First-principles data

r2SCAN run on KPu(SO4)2 in P-1, triclinic finished: S–O nearest-neighbor distance = 1.46 Å, Pu–O nearest-neighbor distance = 2.43 Å, K–O nearest-neighbor distance = 2.67 Å